Simulation summary

- NiPdZn2 (space group P4/mmm): SevenNet-0 (machine-learned potential) energy of formation -0.41 eV per atom
- Fe3NiB4 (space group Cm): PBE energy of formation -0.34 eV per atom
- Pb2BiTaS6 (space group C2/m): PBE lattice constant a 12.06 Å, lattice constant b 7.108 Å, lattice constant c 7.218 Å, density 6.489 g/cm³, mean distance to the nearest neighbour 2.577 Å, β of the conventional cell 124.5 °
- AgK5S3 (space group P-62m), +1.5% biaxial strain in the (0001) plane: PET-OMat-S (machine-learned potential) energy relative to the unstrained cell 2.466 meV/atom, mean in-plane stress, positive in tension 0.751 GPa
- 3R-MoS2 (space group R3m), -1% biaxial strain in the (0001) plane: PBEsol mean electron mass 0.56 electron masses [observed: MoS2 (P63/mmc): electron mass = 0.85 m_e (approximate, electron-doped surface layer, density of order 1e13 cm-2, ARPES)]
- CaCdGeSe3 (space group P-6): PET-OMat-S (machine-learned potential) elastic constant C11 59.94 GPa, elastic constant C12 47.33 GPa, elastic constant C13 14.47 GPa, elastic constant C33 85.75 GPa, elastic constant C44 -3.09 GPa
- HfO4V (space group Cmmm), +0.8% uniaxial strain along [100]: PBE density of states within about 0.2 eV of the Fermi level 0.547 states/eV per atom, spin polarisation near the Fermi level 100 %, largest spin moment on one atom 1.047 μB, energy relative to the unstrained cell 0.941 meV/atom, uniaxial stress, positive in tension 2.450 GPa
- Cu2Nb (space group P6_422), at 3 GPa: PBEsol density of states within about 0.2 eV of the Fermi level 0.663 states/eV per atom